Computed values

[optB88-vdW] Ti6Pt7Al16 in #225: near-Fermi-level density of states (DOS, window half-width ≈ 0.4 eV) = 0.342 states/eV per atom
[DFT (PBEsol)] MnFe2Co4Pd2 in P3m1: near-Fermi-level density of states (DOS, window half-width ≈ 0.4 eV) = 1.299 states/eV per atom, spin polarization P close to the Fermi level = -31.51 %, largest atomic spin magnetic moment = 2.655 μB
[r2SCAN+SOC] Ir3InAl2 in P4/mmm, neutral N interstitial, 24-atom cell: near-Fermi-level density of states (DOS, window half-width ≈ 0.4 eV) = 0.259 states/eV per atom
[r2SCAN+SOC] Ag2SnSb in #11, neutral interstitial H atom, 32-atom cell: near-Fermi-level density of states (DOS, window half-width ≈ 0.4 eV) = 0.344 states/eV per atom
[r2SCAN meta-GGA] SnGe11Si4 in P1, neutral Ge vacancy (site 11 of 11), 32-atom cell: near-Fermi-level density of states (DOS, window half-width ≈ 0.4 eV) = 0.149 states/eV per atom
[r2SCAN+rVV10] Pd5Sn in #155, neutral Sn vacancy, 24-atom cell: near-Fermi-level density of states (DOS, window half-width ≈ 0.4 eV) = 1.058 states/eV per atom
[HSE06 hybrid DFT] Zr4SiC2 in #11, neutral Si vacancy, 28-atom cell: near-Fermi-level density of states (DOS, window half-width ≈ 0.4 eV) = 0.416 states/eV per atom
[DFT (PBEsol)] AlB2-type chromium diboride, substitutional Sc impurity at the Cr site, 1 in 8 (remark: doubtful): near-Fermi-level density of states (DOS, window half-width ≈ 0.4 eV) = 0.606 states/eV per atom, spin polarization P close to the Fermi level = 32.82 %, total spin moment per cell = 5.418 μB, largest atomic spin magnetic moment = 1.046 μB
[r2SCAN meta-GGA] Zr10Ga6C in #162, neutral Zr vacancy (site 1 of 3), 34-atom cell: near-Fermi-level density of states (DOS, window half-width ≈ 0.4 eV) = 0.783 states/eV per atom
[DFT (PBEsol)] Ba2Ag4SbAs3 in #115, neutral Ba vacancy, 30-atom cell (remark: doubtful: the average over energy may be far from the value at the Fermi level itself, and can even change the other way): near-Fermi-level density of states (DOS, window half-width ≈ 0.4 eV) = 0.379 states/eV per atom
[HSE06 hybrid DFT] Sc2BiSe in #166, substitutional Ti impurity at the Sc site, 1 in 14: near-Fermi-level density of states (DOS, window half-width ≈ 0.4 eV) = 0.349 states/eV per atom
[r2SCAN+rVV10] PdP3 in Im-3, B substituting for P, 1 in 24: near-Fermi-level density of states (DOS, window half-width ≈ 0.4 eV) = 0.365 states/eV per atom
[r2SCAN+SOC] TaNb6C3N4 in #8, neutral interstitial B atom, 42-atom cell: near-Fermi-level density of states (DOS, window half-width ≈ 0.4 eV) = 0.354 states/eV per atom
[HSE06 hybrid DFT] La4PoTe3 in #221, substitutional Bi impurity at the Po site, 1 in 4: near-Fermi-level density of states (DOS, window half-width ≈ 0.4 eV) = 0.543 states/eV per atom
[DFT (PBEsol)] CaRhAsF in P4/nmm, neutral F vacancy, 32-atom cell: near-Fermi-level density of states (DOS, window half-width ≈ 0.4 eV) = 0.465 states/eV per atom
[HSE06 hybrid DFT] YAuBi2 in #12, neutral Y vacancy, 32-atom cell: near-Fermi-level density of states (DOS, window half-width ≈ 0.4 eV) = 0.396 states/eV per atom
[r2SCAN meta-GGA] Ti3VGe4Si4 in #5, neutral Si-on-Ge antisite (next to 3 Ge, 2 Si, 2 Ti and 3 V), 36-atom cell: near-Fermi-level density of states (DOS, window half-width ≈ 0.4 eV) = 0.325 states/eV per atom
[DFT (PBEsol)] NbW5Mo2 in #12: near-Fermi-level density of states (DOS, window half-width ≈ 0.4 eV) = 0.481 states/eV per atom
[DFT (PBEsol)] CaLa2Bi9 in #123, neutral Bi vacancy (site 1 of 4), 24-atom cell: near-Fermi-level density of states (DOS, window half-width ≈ 0.4 eV) = 0.577 states/eV per atom
[DFT-LDA] Hf3Zr2CN4 in #12, substitutional Pb impurity at the Zr site, 1 in 6: near-Fermi-level density of states (DOS, window half-width ≈ 0.4 eV) = 0.277 states/eV per atom
[optB88-vdW] TaMo3Ge4Si4 in #6, substitutional Ga impurity at the Si site (next to 3 Ge, 3 Mo, 2 Si and 1 Ta), 25% Ga: near-Fermi-level density of states (DOS, window half-width ≈ 0.4 eV) = 0.415 states/eV per atom
[r2SCAN+SOC] In4Ga2N5As in P1, Si substituting for Ga (4-fold site), 1 in 4: near-Fermi-level density of states (DOS, window half-width ≈ 0.4 eV) = 0.112 states/eV per atom
[DFT-LDA] ditungsten boride in #140, substitutional Hf impurity at the W site, 1 in 16: near-Fermi-level density of states (DOS, window half-width ≈ 0.4 eV) = 0.521 states/eV per atom
[DFT (PBEsol)] YMn2Ge2 in #139, neutral Ge vacancy, 25-atom cell: near-Fermi-level density of states (DOS, window half-width ≈ 0.4 eV) = 0.713 states/eV per atom, spin polarization P close to the Fermi level = -18.17 %, total spin moment per cell = 21.55 μB, largest atomic spin magnetic moment = 2.461 μB
[DFT (PBEsol)] YPtAg2 in I4/mmm, In substituting for Ag, 1 in 18: near-Fermi-level density of states (DOS, window half-width ≈ 0.4 eV) = 0.311 states/eV per atom
[r2SCAN meta-GGA] ZrPdAg in P4/nmm: near-Fermi-level density of states (DOS, window half-width ≈ 0.4 eV) = 0.598 states/eV per atom
[r2SCAN meta-GGA] Sr2Au3Ga4Bi in C222: near-Fermi-level density of states (DOS, window half-width ≈ 0.4 eV) = 0.356 states/eV per atom
[HSE06 hybrid DFT] Hf5Ta2C7 in #2, neutral C vacancy (next to 3 Hf and 3 Ta), 28-atom cell: near-Fermi-level density of states (DOS, window half-width ≈ 0.4 eV) = 0.174 states/eV per atom
[rMS-RPBEl] Hf2Pt9Ga in #123, neutral Hf vacancy, 24-atom cell: near-Fermi-level density of states (DOS, window half-width ≈ 0.4 eV) = 0.612 states/eV per atom
[optPBE-vdW] full-Heusler MnFe2Si, substitutional As impurity at the Fe site, 1 in 16 (remark: doubtful): near-Fermi-level density of states (DOS, window half-width ≈ 0.4 eV) = 0.825 states/eV per atom, spin polarization P close to the Fermi level = 72.90 %, total spin moment per cell = 27 μB, largest atomic spin magnetic moment = 2.517 μB
[HISS+SOC] tantalum disilicide in #151, substitutional Mn impurity at the Ta site, 1 in 9: near-Fermi-level density of states (DOS, window half-width ≈ 0.4 eV) = 0.200 states/eV per atom
[SOGGA] YbCuPbSe3 in Cmcm, Ag substituting for Cu, 1 in 6: near-Fermi-level density of states (DOS, window half-width ≈ 0.4 eV) = 0.651 states/eV per atom